{"compound": "SnNiNb₄", "space_group": "P4/mcc", "method": "PW91", "remark": "doubtful: it includes the strain energy of another functional's geometry", "formation energy per atom [eV atom⁻¹]": 0.02}
{"compound": "Ge₃Si₃N₈", "space_group": "Pm", "method": "PBEsol+D3", "formation energy per atom [eV atom⁻¹]": -0.83}
{"compound": "VTiS₄", "space_group": "P2/m", "system": "freestanding sheet, 1 ML", "method": "LDA", "remark": "doubtful: it includes the strain energy of another functional's geometry", "formation energy per atom [eV atom⁻¹]": -1.25}
{"compound": "SnPbSe₂", "space_group": "R3̄m", "method": "r²SCAN", "remark": "doubtful: it includes the strain energy of another functional's geometry", "formation energy per atom [eV atom⁻¹]": -0.55}
{"compound": "HgCdTe₂", "space_group": "Cm", "method": "vdW-DF-C09", "formation energy per atom [eV atom⁻¹]": -0.15}
{"compound": "CaAs₃", "space_group": "C2/m", "method": "r²SCAN", "formation energy per atom [eV atom⁻¹]": -0.68}
{"compound": "CoPdAs", "space_group": "Pnma", "method": "PBE", "formation energy per atom [eV atom⁻¹]": -0.29}
{"compound": "NbTaLiNaO₆", "space_group": "R3", "method": "rSCAN", "remark": "doubtful: it includes the strain energy of another functional's geometry", "formation energy per atom [eV atom⁻¹]": -2.84}